First-principles data

WAg2Ni2 [C2/m], biaxial ε∥ = -2%, (001) plane
functional: r2SCAN
volume: 14.3 Å³ per atom

In3AlNAs3 [P3m1]
functional: PET-OMat-S (machine-learned potential)
volume: 24.4 Å³ per atom